{"formula": "elementary step CH₃C(CH₂)NCCH₃* + * → CH₃CNC(CH₂)CH₂* + H* on θ-CuAl₂(001) with Al termination", "xc": "optB88-vdW//rev-vdW-DF2", "remark": "not checked against measurements", "reaction energy (each species adsorbed separately) [eV]": 0.14}
{"formula": "hydrogen-terminated GaN(0001̄) surface", "case": "reaction In(CH3)3(g) + H* → In(CH3)2* + CH4(g) (exchange with a surface group; the molecule's C atom bonds to the surface group's H atom, and the rest of the molecule stays on the surface) at a surface N atom, fractional H surface coverage 0.75, slab supercell with 1.05 nm² surface area per side", "xc": "rev-vdW-DF2//r2SCAN+rVV10", "remark": "not checked against measurements", "activation barrier (from the adsorbed state) [eV]": 1.25, "transition-state energy (relative to the separated reactants) [eV]": -0.28, "reverse barrier (from the adsorbed products) [eV]": 1.06}
{"formula": "MgNi₂Sn", "sg": "Fm3̄m", "xc": "GGA-PBEsol", "remark": "not checked against measurements", "Fermi surface area summed over both spins [Å⁻²]": 37.6, "mean Fermi velocity [×10⁵ m/s]": 7.00, "density of states at the Fermi level [states/(eV atom)]": 0.482}
{"formula": "Rh in place of one Si atom 6.1 Å below the Si-terminated CoSi2(111) surface", "xc": "rev-vdW-DF2", "remark": "this method missed its lab check on pure metals; the thin clean slab is slightly more stable with its upper planes slid", "substitution energy (Rh taken from solid Rh, Si returned to solid Si) [eV]": 0.27}
{"formula": "AbA-BcB-AbA-stacked MoS₂/WS₂/MoS₂ heterotrilayer", "case": "stacking written from the bottom layer up, anion sites capitalized, lattice mismatch fully accommodated by strain", "xc": "HSE06 on r2SCAN+rVV10 geometries", "remark": "not checked against measurements", "share of the conduction band minimum on layer 2 from the bottom [%]": 0.00, "share of the conduction band minimum on layer 3 from the bottom [%]": 50}
{"formula": "thermal ALD of Ru on Ru(0001) from Ru(Me-amd)2(CO)2, then H2O", "case": "doses: 10 Pa for 2 s then 100 Pa for 10 s, with 5 s purges, Me-amd: N,N'-dimethylacetamidinate", "xc": "a mean-field microkinetic model on rev-vdW-DF2 (worse than guessing on published processes)", "remark": "this model missed its lab check; the model has no sink for the precursor's carbon, so any that stays limits growth; rests on which adsorbates are assumed to crowd each other; the precursor may go on decomposing, so the real window may end far lower; the film may be impure", "lowest temperature of the ALD window (scanned from 50 to 400 °C) [°C]": 300}
{"formula": "interstitial H atom near the interface of an Al₂O₃ layer on Si(001)", "case": "6.4 Å into the amorphous Al2O3 from interface 2, the lower (001) face of Si against Al2O3, bonded to 1 O at charge +1, bonded to 2 Al at charge -1", "xc": "HSE", "remark": "one site in one model; this method missed its lab check", "transition level above valence band of Si (+1/-1) [eV]": 0.92, "transition level below conduction band of Si (+1/-1) [eV]": 0.21, "transition level above valence band of amorphous Al2O3 (+1/-1) [eV]": 3.83, "transition level below conduction band of amorphous Al2O3 (+1/-1) [eV]": 1.61}
{"formula": "the gas-phase reaction MgI2 + H2O → MgI(OH) + HI", "xc": "r2SCAN-D4//PBE0-D3(BJ)", "remark": "not checked against measurements", "reaction enthalpy at 298 K [kJ/mol]": 78.1}
{"formula": "the gas-phase dissociative ionization e⁻ + Si(SiCl3) → Si + SiCl3⁺ + 2 e⁻", "xc": "PBE0-D3(BJ)//ωB97X-D3(BJ)", "remark": "not checked against measurements", "thermochemical threshold energy at 0 K [eV]": 10.75}
{"formula": "aqueous complex formation ([Pb(H₂O)₆]^2+ + C₆H₄O₂^2- = [Pb(C₆H₄O₂)(H₂O)₂] + 4 H₂O)", "case": "ligand, in any protonation state: catecholate", "xc": "ωB97M-V/SMD//B3LYP-D4 with 12 explicit outer waters", "remark": "this method missed its lab check; the method's mean absolute error on like measurements is 1.8 log units", "log10 of the binding constant at 25 °C": 15.9, "standard Gibbs energy of reaction at 25 °C [kJ/mol]": -90.9}
{"formula": "(100) facet of δ-Ni₂Si (b < a < c setting), Ni-terminated, with adsorbed NO", "case": "supercell area of 1.05 nm²", "xc": "RPBE//rev-vdW-DF2", "remark": "not checked against measurements; the surface itself rearranges", "mean adsorption energy per adsorbate (negative if bound) (11.5 per nm²) [eV]": -0.89, "mean adsorption energy per adsorbate (negative if bound) (13.4 per nm²) [eV]": -0.74}
{"formula": "the reaction cyclo[CH(SiI2)CHCHCHCH]* → (Cp)* + SiI2* on Si-terminated tetragonal MoSi2(112)", "xc": "harmonic transition-state theory on rev-vdW-DF2", "remark": "this method missed its lab check on barriers; the surface itself rearranges", "log10 of the forward rate constant in s⁻¹ (200 °C)": 2.2, "log10 of the forward rate constant in s⁻¹ (300 °C)": 4.3, "log10 of the forward rate constant in s⁻¹ (400 °C)": 5.8}
{"formula": "methylated amorphous SiO₂ with 2.8 × 10¹⁴ Si-CH₃/cm² and 1.4 × 10¹⁴ OH/cm² (SiOCH model)", "case": "trichloro(propyl)silane adsorbed, surface cell area 1.45 nm²", "xc": "transition-state theory on HSE06-D3(BJ)//r2SCAN+rVV10", "remark": "not checked against measurements; one patch of a glass that a learned potential made; the slab may have a lower form", "Arrhenius activation energy of molecular desorption (250 °C) [eV]": 0.70, "log10 of the rate constant of molecular desorption in s⁻¹ (150 °C)": 9.1, "log10 of the rate constant of molecular desorption in s⁻¹ (250 °C)": 10.7, "log10 of the rate constant of molecular desorption in s⁻¹ (350 °C)": 11.7, "log10 of the rate constant of molecular desorption in s⁻¹ (450 °C)": 12.5}
{"formula": "single Ir atom on freestanding pristine monolayer 1H-WS₂", "xc": "RPBE on r2SCAN+rVV10 geometries", "remark": "the same calculation in r2SCAN+rVV10 missed its lab check", "binding energy (at its deepest site, against the free atom, positive if bound) [eV]": 2.06, "energy relative to the free atom (at the transition state for passing through) [eV]": 2.16}
{"formula": "bare Mo(110) surface", "case": "reaction Ru(EtCp)2 → C14H17Ru* + H* (by C-H scission; Ru(EtCp)2 = bis(ethylcyclopentadienyl)ruthenium) at a full inhibitor layer of aniline (bound by aniline → C6H6N* + ½ H2; 2.6 per nm²), 1.54 nm² periodic slab, gas held at 10 Pa", "xc": "transition-state theory on rev-vdW-DF2//r2SCAN+rVV10", "remark": "not checked against measurements; a product has no bond to the surface, and might desorb; an unconfirmed saddle; other bonds change too; with estimated vibrations", "log10 of the reverse rate constant in s⁻¹ (250 °C)": -1.6}
{"formula": "the gas-phase dissociative electron attachment e⁻ + i-C3F7I → CF3CICF3⁻ + F", "case": "parent molecule: heptafluoro-2-iodopropane", "xc": "ωB97M-V//ωB97X-D3(BJ)", "remark": "not checked against measurements", "thermochemical threshold energy at 0 K [eV]": 1.58}